Calculated properties

At the a fit to the RPA's screening (on r2SCAN's bands) level, tetragonal In3CuSb2Te2 (P-4m2, no. 115) shows a range-separation parameter μ of 1.12 Å⁻¹. At the DD-RSH-CAM with spin-orbit coupling level, orthorhombic SnAg2BaS4 (I222, no. 23) shows a calculated electronic band gap of 1.83 eV. In experiments on it, the band gap is 1.77 eV (orthorhombic, single crystal).